crystal; symmetry; method; result
RuAu₂Cl₆; C2/c; r2SCAN+rVV10; "field gradient Vzz (Ru) 13.2 ×10²¹ V/m²; field gradient's asymmetry (Ru) 0.06; quadrupole coupling size (Ru) 147 MHz; highest NQR line (Ru) 44.0 MHz"
Zn4Ga2Al; R-3m; DFT-r2SCAN; "field gradient Vzz (Ga) -1.45 ×10²¹ V/m²; field gradient's asymmetry (Ga) 0.00; quadrupole coupling size (Ga) 5.98 MHz; highest NQR line (Ga) 2.99 MHz; field gradient Vzz (Al) 0.59 ×10²¹ V/m²; field gradient's asymmetry (Al) 0.00"
rubidium hexafluorostannate (Rb₂SnF₆); P3̄m1; DFT-r2SCAN; "field gradient Vzz (F) 10.8 ×10²¹ V/m²; field gradient's asymmetry (F) 0.09"
Zn₃CaSr₂; P4/mmm; DFT-r2SCAN; "field gradient Vzz (Sr) -0.93 ×10²¹ V/m²; field gradient's asymmetry (Sr) 0.00; quadrupole coupling size (Sr) 6.84 MHz; highest NQR line (Sr) 1.14 MHz; field gradient Vzz (Ca) 1.10 ×10²¹ V/m²; field gradient's asymmetry (Ca) 0.00"
Sn₂CuPr; Cmcm; DFT-r2SCAN; "field gradient Vzz (Cu) -0.62 ×10²¹ V/m²; field gradient's asymmetry (Cu) 0.79; quadrupole coupling size (Cu) 3.29 MHz; highest NQR line (Cu) 1.81 MHz"
MnRb₂I₂Cl₄; I4/mmm; r2SCAN+U+rVV10; "field gradient Vzz (Cl) 14.4 ×10²¹ V/m²; field gradient's asymmetry (Cl) 0.08; quadrupole coupling size (Cl) 28.5 MHz; highest NQR line (Cl) 14.3 MHz"
Ga₂Pt₂YSr; P3̄m1; DFT-r2SCAN; "field gradient Vzz (Sr) -5.60 ×10²¹ V/m²; field gradient's asymmetry (Sr) 0.00; quadrupole coupling size (Sr) 41.3 MHz; highest NQR line (Sr) 6.88 MHz; field gradient Vzz (Y) -1.54 ×10²¹ V/m²; field gradient's asymmetry (Y) 0.00"
Y8P3Te3S; R-3m; r2SCAN+rVV10; "field gradient Vzz (P) -0.51 ×10²¹ V/m²; field gradient's asymmetry (P) 0.49; field gradient Vzz (Te) -3.58 ×10²¹ V/m²; field gradient's asymmetry (Te) 0.78; field gradient Vzz (S) -0.37 ×10²¹ V/m²; field gradient's asymmetry (S) 0.00"
Rb2TlCrBr6; P21/c; r2SCAN+U+rVV10; "field gradient Vzz (Cr) 0.35 ×10²¹ V/m²; field gradient's asymmetry (Cr) 0.65; quadrupole coupling size (Cr) 1.26 MHz; highest NQR line (Cr) 0.671 MHz"
PdLaAs; P6₃/mmc; DFT-r2SCAN; "field gradient Vzz (La) -0.21 ×10²¹ V/m²; field gradient's asymmetry (La) 0.00; quadrupole coupling size (La) 1.04 MHz; highest NQR line (La) 0.223 MHz; field gradient Vzz (As) -8.33 ×10²¹ V/m²; field gradient's asymmetry (As) 0.00"
Sr2CaAu2; P4/mbm; DFT-r2SCAN; "field gradient Vzz (Sr) -3.51 ×10²¹ V/m²; field gradient's asymmetry (Sr) 0.66; quadrupole coupling size (Sr) 25.9 MHz; highest NQR line (Sr) 4.16 MHz; field gradient Vzz (Ca) 1.41 ×10²¹ V/m²; field gradient's asymmetry (Ca) 0.00"
NaIn2CrCl6; P21/c; r2SCAN+U+rVV10; "field gradient Vzz (Na) 0.153 ×10²¹ V/m²; field gradient's asymmetry (Na) 0.20; quadrupole coupling size (Na) 0.385 MHz; highest NQR line (Na) 0.194 MHz; field gradient Vzz (In) 1.90 ×10²¹ V/m²; field gradient's asymmetry (In) 0.51"
Ni₆Y₁₂Sb; Im3̄; DFT-r2SCAN; "field gradient Vzz (Y) -4.99 ×10²¹ V/m²; field gradient's asymmetry (Y) 0.42; field gradient Vzz (Ni) 6.49 ×10²¹ V/m²; field gradient's asymmetry (Ni) 0.95; quadrupole coupling size (Ni) 25.4 MHz; highest NQR line (Ni) 14.5 MHz"
Ca₃SbP; Pmma; r2SCAN+rVV10; "field gradient Vzz (Sb) 9.05 ×10²¹ V/m²; field gradient's asymmetry (Sb) 0.92; quadrupole coupling size (Sb) 119 MHz; highest NQR line (Sb) 31.8 MHz; field gradient Vzz (P) -3.70 ×10²¹ V/m²; field gradient's asymmetry (P) 0.76"
VNbTaO₆; P3̄1c; r2SCAN+U; "field gradient Vzz (O) -2.98 ×10²¹ V/m²; field gradient's asymmetry (O) 0.71; quadrupole coupling size (O) 1.84 MHz; highest NQR line (O) 0.512 MHz"
GaAg₂La₃; P3̄m1; DFT-r2SCAN; "field gradient Vzz (Ga) -0.32 ×10²¹ V/m²; field gradient's asymmetry (Ga) 0.00; quadrupole coupling size (Ga) 1.32 MHz; highest NQR line (Ga) 0.660 MHz"